Computed values

HSE06 run on Au₂PbGeO₄ (I222, #23) finished: cell volume per atom = 17.3 Å3/atom
SCAN run on magnesium aluminum manganese sulfide Mg₂Al₂MnS₆ (C2/m, #12) finished: magnetic moment = 0.45 μB/atom